First-principles data

[HSE] Zr3RuRh2 (P-3m1), (10-10) surface, 8.0 Å film: calculated E_gap = 0.0 eV
[r²SCAN+SOC] (1 0 0) intermetallic SrRuIrGa2 surface (I-4m2), d_slab = 8.5 Å: calculated E_gap = 0.0 eV
[HSE] (0 0 1) intermetallic Rh2Sn surface (Pnma), d_slab = 12.0 Å: calculated E_gap = 0.0 eV
[r²SCAN] (1 1 0) intermetallic CaHfNi2 surface (P4/mmm), d_slab = 4.5 Å: calculated E_gap = 0.0 eV
[HSE] SrBaSeTe (R3m): calculated E_gap = 2.5 eV
[HSE] MnC2O6 (R-3), sheet, layer number N = 1: calculated E_gap = 3.3 eV
[SG4] SrY4Pt4 (C2/m): calculated E_gap = 0.0 eV
[r²SCAN] CsSnS3 (P-1): calculated E_gap = 2.1 eV; vs expt.: band gap 2.44 eV (triclinic)